1. orthorhombic CrAuRbO4 in Cmcm: r²SCAN+rVV10 magnetic moment 0.00 μB per atom